Calculations on the vacancy–F complex (V_O–F_O) in m-HfO2 (at the global minimum of its migration energy profile) with HSE06 (remark: a rival form or path lies close; not checked against measurements) yield a trace of the relaxation volume tensor for q = +1, EF at the VBM of -1.2 Å^3 and a relaxation volume ΔV_rel of the +1 charge state, Fermi energy at the conduction band edge of -1.1 Å^3.